With rev-vdW-DF2, we obtain for Zn substituted for a single top-layer N atom at the (100) face of TiN (relaxed Zn position: off-site) (remark: this method missed its lab check on pure metals; run without spin, though it may be magnetic) an E_subst(Zn_N) relative to Zn(s) and NH3(g) − 3/2 H2 of 2.57 eV and a solute segregation energy (zero at the corresponding site 4.3 Å deep, negative where this site is more stable) of -3.82 eV.
With BEEF-vdW on rescaled rev-vdW-DF2 geometries, we obtain for Ir in place of one Si atom 4.5 Å below the Mo/Si-terminated tetragonal MoSi2(110) surface (remark: the same calculation in rev-vdW-DF2 missed its lab check on pure metals) a substitution energy of Ir for Si relative to bulk Ir and bulk Si of 2.84 eV.
Calculations on Ir-substituted Ru(10-10) (one host atom replaced in the top layer) with RPBE on rescaled rev-vdW-DF2 geometries (remark: the same calculation in rev-vdW-DF2 missed its lab check on pure metals) yield a substitution energy of Ir for Ru relative to bulk Ir and bulk Ru of -0.36 eV and a solute segregation energy (zero at the corresponding site 4.6 Å deep, negative where this site is more stable) of -0.12 eV.
Calculations on Ti in place of one Mo atom 5.2 Å below the Mo(111) surface with r2SCAN+rVV10 on rescaled rev-vdW-DF2 geometries (remark: the same calculation in rev-vdW-DF2 missed its lab check on pure metals) yield a substitution energy of Ti for Mo relative to bulk Ti and bulk Mo of -0.56 eV.
Calculations on a single S-for-Si substitution 5.1 Å under the mixed Si–Ti termination of Ti5Si3(0001) with r2SCAN+rVV10 on rescaled rev-vdW-DF2 geometries (remark: the same calculation in rev-vdW-DF2 missed its lab check on pure metals; the slab may have a lower magnetic state; not fully relaxed) yield a formation energy of substitutional S on the Si site relative to H2S(g) − H2(g) and Si(s) of -0.75 eV.
Calculations on Hf substituting for one Ti atom at a depth of 0.4 Å in Si/Ti-terminated TiSi(210) (cell axes ordered b < c < a) with RPBE on rescaled rev-vdW-DF2 geometries (remark: the same calculation in rev-vdW-DF2 missed its lab check on pure metals) yield a substitution energy of Hf for Ti relative to bulk Hf and bulk Ti of 0.10 eV and a solute segregation energy (zero at the corresponding site 5.1 Å deep, negative where this site is more stable) of 0.01 eV.